{"formula": "gallium zinc oxide (amorphous, 2 Ga per 1 Zn)", "case": "O atom (bonded to 1 Ga and 2 Zn; 2.57 Å from the defect) at an O vacancy holding two H (charge 0; as two H on metals; the missing O was bonded to 2 Ga and 1 Zn; nearest metals Ga at 1.7 Å, Zn at 1.8 Å, Ga at 2.1 Å, Ga at 3.0 Å and Ga at 3.3 Å)", "xc": "LAK on r²SCAN geometries", "remark": "such values missed their lab check; a learned potential made the glass", "quadrupole coupling C_Q of ¹⁷O [MHz]": -4.23}
{"formula": "indium gallium oxide (amorphous, 1 In per 2 Ga)", "case": "O atom (bonded to 2 In and 1 Ga at 1.85 to 2.16 Å), defect-free, quenched sample 6", "xc": "r²SCAN with semicore states", "remark": "such values missed their lab check; a learned potential made the glass", "quadrupole coupling C_Q of ¹⁷O [MHz]": 5.15}
{"formula": "a-InGaZnO (In:Ga:Zn = 5:1:6)", "case": "O atom (bonded to 2 In and 2 Zn at 2.00 to 2.35 Å), defect-free, quenched sample 5", "xc": "r²SCAN with semicore states", "remark": "such values missed their lab check; a learned potential made the glass", "quadrupole coupling C_Q of ¹⁷O [MHz]": 3.73}
{"formula": "a-InGaZnO (In:Ga:Zn = 3:2:1)", "case": "O atom (bonded to 2 In and 1 Ga at 1.85 to 2.23 Å), defect-free, quenched sample 3", "xc": "LAK on r²SCAN geometries", "remark": "such values missed their lab check; a learned potential made the glass", "quadrupole coupling C_Q of ¹⁷O [MHz]": 4.49}
{"formula": "a-InGaZnO (In:Ga:Zn = 2:1:3)", "case": "O atom (bonded to 4 Zn; 3.16 Å from the defect) at an O vacancy (charge +2; the missing O was bonded to 1 Ga and 3 Zn; nearest metals Zn at 2.3 Å, Zn at 2.4 Å, Zn at 2.6 Å, Ga at 3.0 Å and Zn at 3.4 Å)", "xc": "LAK on r²SCAN geometries", "remark": "such values missed their lab check; a learned potential made the glass", "quadrupole coupling C_Q of ¹⁷O [MHz]": -3.16}
{"formula": "gallium zinc oxide (amorphous, 1 Ga per 5 Zn)", "case": "O atom (bonded to 1 Ga and 3 Zn; to 3 Zn without the defect; 2.90 Å from the defect) at interstitial H (charge -1; as H on metal; nearest metals Zn at 1.7 Å, Zn at 1.8 Å, Zn at 2.9 Å, Zn at 3.0 Å and Ga at 3.1 Å)", "xc": "LAK on r²SCAN geometries", "remark": "such values missed their lab check; a learned potential made the glass; usually not the lowest form at this charge", "quadrupole coupling C_Q of ¹⁷O [MHz]": -1.56}
{"formula": "amorphous In-Zn oxide (In:Zn = 2:1)", "case": "O atom (bonded to 3 In and 1 Zn; 3.83 Å from the defect) at an O vacancy holding one H (charge -1; as H on metal; the missing O was bonded to 3 In and 1 Zn; nearest metals In at 1.9 Å, In at 2.1 Å, In at 2.6 Å, Zn at 2.7 Å and In at 2.9 Å)", "xc": "DFT (r2SCAN)", "remark": "such values missed their lab check; a learned potential made the glass; it may ionize in a larger cell; metals trap two of the electrons, and in HSE06 such forms are almost never as stable as charge +1", "quadrupole coupling C_Q of ¹⁷O [MHz]": 2.30, "field-gradient asymmetry η": 0.58}
{"formula": "glassy Ga2O3", "case": "O atom (bonded to 3 Ga at 1.88 to 1.94 Å) (the lower in coupling of 2 such), defect-free, quenched sample 7", "xc": "r²SCAN with semicore states", "remark": "such values missed their lab check; a learned potential made the glass", "quadrupole coupling C_Q of ¹⁷O [MHz]": 6.05}
{"formula": "glassy In2O3", "case": "O atom (bonded to 4 In at 2.12 to 2.36 Å), defect-free, quenched sample 6", "xc": "r²SCAN with semicore states", "remark": "such values missed their lab check; a learned potential made the glass", "quadrupole coupling C_Q of ¹⁷O [MHz]": 1.67}
{"formula": "indium gallium oxide (amorphous, 1 In per 5 Ga)", "case": "O atom (bonded to 1 In and 2 Ga; 3.41 Å from the defect) at an O vacancy (charge 0; the missing O was bonded to 1 In and 2 Ga; nearest metals Ga at 1.5 Å, Ga at 1.7 Å, In at 2.2 Å, Ga at 3.5 Å and Ga at 3.6 Å)", "xc": "LAK on r²SCAN geometries", "remark": "such values missed their lab check; a learned potential made the glass", "quadrupole coupling C_Q of ¹⁷O [MHz]": 4.08}
{"formula": "a-InGaZnO (In:Ga:Zn = 1:2:1)", "case": "O atom (of a hydroxyl; neighbours In at 2.20 Å (which has 5 O), In at 2.20 Å (6 O), Ga at 2.29 Å (5 O); H at 0.994 Å; 0.99 Å from the defect) at interstitial H (charge -1; as a hydroxyl; nearest metals In at 2.6 Å, In at 2.6 Å, Ga at 2.7 Å, Ga at 2.8 Å and Ga at 3.0 Å)", "xc": "HSE06 on r²SCAN geometries", "remark": "such values missed their lab check; a learned potential made the glass; metals trap two of the electrons, and in HSE06 such forms are almost never as stable as charge +1; includes a lasting rearrangement of the glass; the sign means little, as η is near 1", "quadrupole coupling C_Q of ¹⁷O [MHz]": -4.34, "field-gradient asymmetry η": 0.95}
{"formula": "a-InGaZnO (In:Ga:Zn = 1:1:4)", "case": "O atom (bonded to 2 Ga and 2 Zn; 3.80 Å from the defect) at an O vacancy with one H 3.0 Å away (charge -1; as H on metal; the missing O was bonded to 1 In and 2 Zn; the metals nearest to the vacant site are In at 1.5 Å, Zn at 1.7 Å, Zn at 2.6 Å, Ga at 3.1 Å and Zn at 3.1 Å)", "xc": "HSE06 on r²SCAN geometries", "remark": "such values missed their lab check; a learned potential made the glass; metals trap two of the electrons, and in HSE06 such forms are almost never as stable as charge +1", "quadrupole coupling C_Q of ¹⁷O [MHz]": -2.74}
{"formula": "indium gallium oxide (amorphous, 2 In per 1 Ga)", "case": "O atom (bonded to 4 In; 3.87 Å from the defect) at an O vacancy (charge +2; the missing O was bonded to 4 In; nearest metals In at 2.3 Å, In at 2.4 Å, In at 2.5 Å, In at 2.8 Å and In at 3.0 Å)", "xc": "DFT (r2SCAN)", "remark": "such values missed their lab check; a learned potential made the glass", "quadrupole coupling C_Q of ¹⁷O [MHz]": -2.87, "field-gradient asymmetry η": 0.80}
{"formula": "a-InGaZnO (In:Ga:Zn = 4:1:1)", "case": "O atom (bonded to 3 In and 1 Ga at 1.89 to 2.54 Å), defect-free, quenched sample 6", "xc": "r²SCAN with semicore states", "remark": "such values missed their lab check; a learned potential made the glass", "quadrupole coupling C_Q of ¹⁷O [MHz]": -3.16}
{"formula": "amorphous In-Zn oxide (In:Zn = 5:1)", "case": "O atom (bonded to 4 In; 3.48 Å from the defect) at interstitial H (charge -1; as a hydroxyl; nearest metals Zn at 2.5 Å, In at 2.7 Å, In at 2.9 Å, In at 2.9 Å and In at 3.1 Å)", "xc": "LAK on r²SCAN geometries", "remark": "such values missed their lab check; a learned potential made the glass; it may ionize in a larger cell; metals trap two of the electrons, and in HSE06 such forms are almost never as stable as charge +1; includes a lasting rearrangement of the glass", "quadrupole coupling C_Q of ¹⁷O [MHz]": -2.25}
{"formula": "a-InGaZnO (In:Ga:Zn = 3:1:1)", "case": "O atom (bonded to 1 In, 1 Ga and 1 Zn; 3.99 Å from the defect) at interstitial H (charge +1; as a hydroxyl; nearest metals In at 2.5 Å, Ga at 2.6 Å, In at 2.7 Å, In at 2.7 Å and In at 2.7 Å)", "xc": "LAK on r²SCAN geometries", "remark": "such values missed their lab check; a learned potential made the glass", "quadrupole coupling C_Q of ¹⁷O [MHz]": 4.92}
{"formula": "a-InGaZnO (In:Ga:Zn = 5:1:3)", "case": "O atom (bonded to 2 In and 2 Zn; 3.80 Å from the defect) at an O vacancy (charge +2; the missing O was bonded to 3 In and 1 Zn; nearest metals Zn at 2.2 Å, In at 2.4 Å, In at 2.5 Å, In at 2.6 Å and In at 3.0 Å)", "xc": "HSE06 on r²SCAN geometries", "remark": "such values missed their lab check; a learned potential made the glass; the sign means little, as η is near 1", "quadrupole coupling C_Q of ¹⁷O [MHz]": -2.70}
{"formula": "amorphous In-Ga-Zn oxide (In:Ga:Zn = 2:1:2)", "case": "O atom (bonded to 1 In and 3 Zn; 3.57 Å from the defect) at interstitial H (charge -1; as H on metal; nearest metals Zn at 1.6 Å, Ga at 2.9 Å, In at 3.0 Å, Zn at 3.0 Å and In at 3.5 Å)", "xc": "LAK on r²SCAN geometries", "remark": "such values missed their lab check; a learned potential made the glass; usually not the lowest form at this charge", "quadrupole coupling C_Q of ¹⁷O [MHz]": 3.05}
{"formula": "amorphous In-Zn oxide (In:Zn = 1:3)", "case": "O atom (bonded to 1 In and 3 Zn; 2.28 Å from the defect) at an O vacancy (charge +2; the missing O was bonded to 4 Zn; nearest metals Zn at 1.5 Å, Zn at 1.9 Å, Zn at 2.8 Å, Zn at 2.9 Å and Zn at 3.0 Å)", "xc": "HSE06 on r²SCAN geometries", "remark": "such values missed their lab check; a learned potential made the glass; includes a lasting rearrangement of the glass; the sign means little, as η is near 1", "quadrupole coupling C_Q of ¹⁷O [MHz]": 3.67}
{"formula": "glassy InGaZnO4", "case": "O atom (bonded to 1 In, 1 Ga and 2 Zn; 3.46 Å from the defect) at an O vacancy with one H 4.2 Å away (charge -1; as H on metal; the missing O was bonded to 2 In, 1 Ga and 1 Zn; the metals nearest to the vacant site are In at 1.6 Å, In at 2.0 Å, Zn at 2.2 Å, Ga at 3.3 Å and Ga at 3.4 Å)", "xc": "LAK on r²SCAN geometries", "remark": "such values missed their lab check; a learned potential made the glass; metals trap two of the electrons, and in HSE06 such forms are almost never as stable as charge +1", "quadrupole coupling C_Q of ¹⁷O [MHz]": -3.73}
{"formula": "indium gallium oxide (amorphous, 1 In per 1 Ga)", "case": "O atom (bonded to 3 In and 1 Ga at 1.92 to 2.49 Å), defect-free, quenched sample 6", "xc": "r²SCAN with semicore states", "remark": "such values missed their lab check; a learned potential made the glass; the sign means little, as η is near 1", "quadrupole coupling C_Q of ¹⁷O [MHz]": 2.59}
{"formula": "gallium zinc oxide (amorphous, 1 Ga per 2 Zn)", "case": "O atom (bonded to 1 Ga and 2 Zn; 3.92 Å from the defect) at an O vacancy (charge 0; the missing O was bonded to 1 Ga and 3 Zn; nearest metals Zn at 1.6 Å, Zn at 1.7 Å, Ga at 1.8 Å, Zn at 2.3 Å and Zn at 3.5 Å)", "xc": "DFT (r2SCAN)", "remark": "such values missed their lab check; a learned potential made the glass", "quadrupole coupling C_Q of ¹⁷O [MHz]": 4.65, "field-gradient asymmetry η": 0.74}
{"formula": "amorphous In-Ga-Zn oxide (In:Ga:Zn = 1:1:2)", "case": "O atom (bonded to 4 Zn; 3.06 Å from the defect) at an O vacancy holding one H (charge +1; as H on metal; the missing O was bonded to 2 Ga and 1 Zn; nearest metals Ga at 1.7 Å, Zn at 2.1 Å, Ga at 2.4 Å, Zn at 3.5 Å and Zn at 3.6 Å)", "xc": "HSE06 on r²SCAN geometries", "remark": "such values missed their lab check; a learned potential made the glass", "quadrupole coupling C_Q of ¹⁷O [MHz]": 2.15}
{"formula": "gallium zinc oxide (amorphous, 1 Ga per 1 Zn)", "case": "O atom (bonded to 3 Ga; 3.74 Å from the defect) at an O vacancy (charge +2; the missing O was bonded to 2 Ga and 2 Zn; nearest metals Ga at 1.8 Å, Ga at 2.0 Å, Zn at 2.1 Å, Zn at 2.6 Å and Zn at 3.4 Å)", "xc": "DFT (r2SCAN)", "remark": "such values missed their lab check; a learned potential made the glass", "quadrupole coupling C_Q of ¹⁷O [MHz]": 4.71, "field-gradient asymmetry η": 0.19}